[DFT-PBEsol] KAgF3 (Pnma), (100) surface, 9.2 Å film: work function = 6.16 eV